Simulation summary

We ran r²SCAN+rVV10 on SrMg$_2$Rh$_2$ (I4/mmm) and found that its density of states within about 0.4 eV of the Fermi energy is 0.468 states/eV per atom. We ran LDA on germanium at the nickel position (GeNi) in L12 MnNi$_3$ (Pm-3m) (substitution level 1/24) (remark: doubtful) and found that its net μ$_{spin}$ per cell is 34.41 μ_B. We ran r²SCAN+rVV10 on a neutral O vacancy (1-fold site) in a sheet of CoTeMoO6 (36-atom cell) (remark: not the ground state; doubtful) and found that its electron affinity χ is 4.5 eV. When Sn substituting for Si in SrSiO3 (Pm-3m) (1 in 8) is calculated with TPSSh, the calculated widest band gap in the vicinity of the Fermi level is 3.729 eV and the calculated occupied-unoccupied gap is 3.729 eV. When the (0 0 1) face of Nb$_2$CoSi$_2$ (C2/m) (15.9 Å thick film) is calculated with HSE06, the density of states within about 0.2 eV of the Fermi energy is 0.385 states/eV per atom. We ran r2SCAN on Ni2AgAl3 (P3m1) and found that its formation energy is -0.2 eV/atom. When an ultrathin sheet of CaFAt (P4/nmm) (2 monolayers) is calculated with HSE06+D3, the calculated E$_{gap}$ is 4.0 eV. When the (0 1 0) face of Y$_4$N$_2$Te$_3$ (C2/m) (8.1 Å thick film) is calculated with HSE06, the E$_{vac}$ − E$_{VBM}$ is 4.7 eV. We ran rev-vdW-DF2 on a neutral zirconium vacancy (VZr) in SrBi$_2$ZrO$_6$ (R3) (vs. pure elements, 40 atoms/cell) (remark: doubtful: it includes the strain energy of another functional's geometry) and found that its defect formation energy is 12.2 eV. When LaB$_2$C$_2$ (P4/mbm) is calculated with r2SCAN, the formation energy is -0.6 eV/atom. When TiCuAl (I4mm) is calculated with r²SCAN+rVV10, the density of states within about 0.4 eV of the Fermi energy is 0.648 states/eV per atom. When TiHf2TaSe8 (P2/m) is calculated with r²SCAN+D3(BJ), the density of states within about 0.4 eV of the Fermi energy is 0.339 states/eV per atom.